Simulation summary

Q: What does GGA-PBEsol give for the (110) surface of TiHg [P4/mmm] (12.7 Å film) (remark: doubtful)?
A: The net magnetic moment μ is 0.1 μB per atom.

Task: estimate the r²SCAN result for a Li atom occupying a Mg lattice site (site 1 of 3) in ordered Mg0.75Zn0.25O [Cm] (1/12 substitution).
Answer: calculated widest band gap in the vicinity of the Fermi level 3.201 eV and calculated energy of the lowest unoccupied state relative to the highest occupied state 0.000 eV

Task: estimate the GGA-PBEsol result for a P atom occupying a Se lattice site in Zn3SSeTe [Imm2] (1/5 substitution).
Answer: substitution energy 1.6 eV

Task: estimate the r²SCAN result for a neutral Co-on-Zn antisite in ScCoZn [P31m] (27-atom cell, from the pure elements) (remark: doubtful).
Answer: formation energy -0.4 eV

Q: What does HISS give for a neutral vacant Y site in YFe2O4 [C2/m] (supercell of 28 atoms)?
A: The calculated widest band gap in the vicinity of the Fermi level is 2.306 eV, the calculated energy of the lowest unoccupied state relative to the highest occupied state is 0.034 eV, the total spin magnetic moment of the cell is 1 μ_B and the highest spin magnetic moment among all atomic sites is 3.982 μ_B.

Q: What does HSE give for the HfPd5Cu2(100) surface [I4/mmm] (d_slab = 4.0 Å)?
A: The calculated energy band gap is 0.0 eV.

Task: estimate the GGA-PBEsol result for Cr3Co5 [Cmmm].
Answer: compression modulus 279 GPa

Task: estimate the MS-B86bl result for Hf6VCN6 [I4/mmm].
Answer: average DOS within approximately ±0.4 eV of the Fermi level 0.365 states/eV per atom

Q: What does r²SCAN give for a Pb atom occupying an In lattice site (14-fold site) in ordered Zr0.5Ti0.5PdCuIn [P-4m2] (1/8 substitution)?
A: The substitution energy is 0.7 eV.

Task: estimate the GGA-PBEsol result for the (110) surface of Cd2OS [I-42d] (5.8 Å film).
Answer: ionization energy 5.7 eV

Q: What does r²SCAN give for SrPdSb [P63/mmc]?
A: The length of lattice vector a is 4.538 Å and the cell length c is 9.206 Å.

Q: What does HSE give for the Fe5Pt(11-20) surface [R-3m] (d_slab = 5.8 Å) (remark: not the ground state)?
A: The work function is 4.1 eV.

Task: estimate the r2SCAN+SOC result for a Pd atom occupying a Sn lattice site in IrSn2 [Fm-3m] (1/16 substitution).
Answer: average DOS within approximately ±0.4 eV of the Fermi level 0.454 states/eV per atom

Q: What does MACE-MPA-0 (machine-learned potential) give for the Co4Pt5Zn(110) surface [P4/mmm] (d_slab = 3.8 Å)?
A: The surface energy σ is 1.9 J m-2.

Q: What does GGA-PBEsol give for MgRh2Al [Fm-3m] (remark: doubtful)?
A: The average DOS within approximately ±0.4 eV of the Fermi level is 0.347 states/eV per atom.

Q: What does vdW-DF-C09 give for a neutral vacant Au site in a sheet of AuInTe2 (32 atoms per supercell, pure elements as reference) (remark: doubtful: it includes the strain energy of another functional's geometry)?
A: The formation energy is 0.1 eV.

Q: What does vdW-DF2 give for Al2SbBi [I-42d] (remark: doubtful: it includes the strain energy of another functional's geometry)?
A: The formation energy from the elements is -0.2 eV atom⁻¹.

Task: estimate the r²SCAN result for the Pt7SnSb2(100) surface [I4/mmm] (d_slab = 4.0 Å).
Answer: surface energy σ 1.3 J m-2

Task: estimate the HSE result for Sn substituting for Ga (site 1 of 2) in Sc3GaO6 [R-3] (1 in 4).
Answer: calculated widest band gap in the vicinity of the Fermi level 6.165 eV and calculated energy of the lowest unoccupied state relative to the highest occupied state 0.000 eV

Task: estimate the GGA-PBEsol result for the (110) surface of CrCo2Ge [Fm-3m] (4.0 Å film).
Answer: mean distance to the closest neighbouring atom 2.350 Å, distance between the top and bottom atomic planes of the slab 2.244 Å and shortest interatomic contact 2.318 Å

Q: What does GGA-PBEsol give for a neutral vacant U site in CsUZrTe5 [Pmma] (supercell of 32 atoms)?
A: The mean outward NN displacement Δr around the defect is 0.029 Å and the maximum host-atom displacement is 0.152 Å.

Task: estimate the LDA result for USi [Pnma].
Answer: average DOS within approximately ±0.2 eV of the Fermi level 2.259 states/eV per atom, spin polarisation near the Fermi level 23.72 % and highest spin magnetic moment among all atomic sites 0.875 μ_B

Q: What does GGA-PBEsol give for a film with its surfaces parallel to the (100) planes of Fe4Pd4Ni5 (roughly 9 angstroms thick, using the ordered phase's crystallographic axes)?
A: The length of lattice vector a is 3.613 Å, the lattice parameter b is 9.350 Å, the mean distance to the closest neighbouring atom is 2.437 Å and the thickness excluding van der Waals radii is 8.418 Å.

Task: estimate the r²SCAN result for TaNb5Se24I2 [Cccm].
Answer: formation energy from the elements -0.7 eV atom⁻¹

Q: What does optB86b-vdW give for the MnAl6Si2(10-10) surface [P-62m] (d_slab = 5.9 Å)?
A: The work function is 4.3 eV.

Task: estimate the r²SCAN result for Cu substituting for Ag in Ru6IrAg [P4/mmm] (1 in 4).
Answer: substitution energy -0.9 eV

Task: estimate the vdW-DF-C09 result for NbWMo2C2 [P21].
Answer: average DOS within approximately ±0.4 eV of the Fermi level 0.504 states/eV per atom

Q: What does r2SCAN+SOC give for WTiC2 [Pmm2]?
A: The average DOS within approximately ±0.4 eV of the Fermi level is 0.684 states/eV per atom.

Q: What does GLLB-SC give for an ultrathin sheet of ordered HfPtS1.5Se2.5 [Cm] (layer number N = 1)?
A: The calculated minimum direct band gap is 1.358 eV.

Task: estimate the LAK result for an ultrathin sheet of CdMn2Br6 [P-31m] (layer number N = 1).
Answer: EA 3.5 eV

Task: estimate the r²SCAN result for a neutral vacant Cd site (site 4 of 4) in Cd4Hg3Se2Te5 [P1] (28 atoms per supercell, pure elements as reference).
Answer: formation energy 2.6 eV

Task: estimate the MACE-MPA-0 (machine-learned potential) result for Bi4Y3InO12 [P1].
Answer: S-wave velocity of the polycrystalline material 2.319 km s⁻¹ and θ_D from elastic constants 308.0 K